DFT results

O vacancy near the amorphous HfO$_2$/amorphous InGa$_3$Zn$_2$O$_8$ interface, interface 1, depth 4.4 Å into a-HfO$_2$, 3 hafnium neighbors by r²SCAN (remark: one site in one model; shallow levels aren't counted; the defect moves or rebonds away from this site; a lower structure may be missing) -> charge state stable throughout the band gap of amorphous InGa$_3$Zn$_2$O$_8$ 2 e
gas-phase reaction Ru(C2H5)Cp(CO)2 + Si(OH)(OSiH3)3 → RuCp(OH)(CO)2 + Si(OSiH3)3(CH2CH3), second reactant: a molecular model of a lone silanol; surface modeled: silica by r2SCAN-D4//ωB97X-D3(BJ) (remark: not checked against measurements) -> enthalpy barrier at 298 K with respect to the free reactants on the singlet potential energy surface 228.9 kJ/mol
ZrN [Fm-3m], W on Zr's site by r²SCAN (remark: not checked against measurements) -> dissolution energy of W with elemental bulk W and Zr as reference states 4.07 eV
the aqueous cleavage of the Si-N bond of Si(NH2)3-NHSi(CH3)3 (a cluster model of SiCN) by F⁻, 3 further explicit waters, etchant at 1 mol/L, associative path by r2SCAN-D4/SMD//B3LYP-D4 (remark: this method missed its lab check; the change with temperature is unreliable; ωB97M-V's Si-N barriers are far below those from measured etch rates) -> log10 of the pseudo-first-order Eyring rate constant per bond in s⁻¹ at 80 °C and 1 mol/L etchant 0.6